Calculated properties

Formula, System, Theory, Remark, Result
AlCl3 on Si(100)-(2×1) with each dimer atom capped by a single Br, "molecular adsorption, coverage 0.85 nm⁻²", RPBE-D3//r2SCAN+rVV10, "not checked against measurements; counts from the monomer, though the vapour can be largely dimers", adsorption energy (negative if bound) -0.41 eV
3-hexyne adsorbed on α-cristobalite SiO2(101) with 2.4 OSiMe3 and 2.4 OH per nm², "molecular adsorption, coverage 0.61 nm⁻²", ωB97M-V//r2SCAN+rVV10, "not checked against measurements; distant slab atoms move, so it may depend on the cell's size; one of several forms of this termination; at best metastable, as a reacted form is lower in r2SCAN+rVV10", adsorption energy (negative if bound) -0.83 eV
"MeCHO adsorbed on hydroxylated monoclinic HfO2(-111), with 2.3 terminal OH and 2.3 bridging OH per nm²", "molecular adsorption, coverage 0.76 nm⁻²", rev-vdW-DF2//r2SCAN+rVV10, not checked against measurements; a bond of the surface opens, adsorption energy (negative if bound) -1.18 eV
MoCl4 on Mo(110) with 14.3 preadsorbed Zn atoms per nm², supercell area of 1.12 nm², RPBE//rev-vdW-DF2, the same calculation in rev-vdW-DF2 missed its lab check on clean surfaces, adsorption energy (negative if bound) -0.58 eV
SF4 adsorbed on bare α-Al2O3(0001), "coverage 0.73 per nm², intact", ωB97M-V//r2SCAN+rVV10, "not checked against measurements; partly dissociated, with a bond stretched by over 18%; at best metastable, as a reacted form is lower in r2SCAN+rVV10", adsorption energy (negative if bound) -1.68 eV
Al(CH3)3 on Ru(10-15), -, r2SCAN+rVV10//rev-vdW-DF2, "the same calculation in rev-vdW-DF2 missed its lab check; some starts fell apart, so it may be short-lived", "adsorption energy (negative if bound) -3.07 eV; formation energy (against Al(s), CH4(g) and H2(g)) -0.89 eV"
ClF3 adsorbed at the a-Si3N4 surface with 4.3 nm⁻² NH2 and 4.3 nm⁻² NH, "molecular adsorption, coverage 0.86 nm⁻²", RPBE-D3//r2SCAN+rVV10, "not checked against measurements; one small patch, and a learned potential made the glass; the surface is metastable, as it has a lower form; at best metastable, as a reacted form is lower in r2SCAN+rVV10", adsorption energy (negative if bound) -1.51 eV